Simulation summary

[r²SCAN+rVV10] gaseous gallium triiodide (GaI3), I atom (bonded to Ga; one of 3 alike), isolated molecular species: bond length I-Ga = 2.46 Å